Computed values

Q: What does HISS give for a rhombohedral Pd-Au-Bi compound PdAuBi6(11-20) slab in R-3 (10.5 Å thick layer)?
A: The work function Φ is 4.20 eV.

Q: What does r2SCAN meta-GGA give for the (10-11) surface of hexagonal ZrMn6Ge6 (zirconium manganese germanide) in P6/mmm (3.8 Å thick layer)?
A: The electronic density of states near the Fermi level (within about 0.2 eV) is 0.590 states/eV per atom, the spin polarization near the Fermi level is -28.87 % and the largest single-site spin moment (m_max) is 3.893 μB.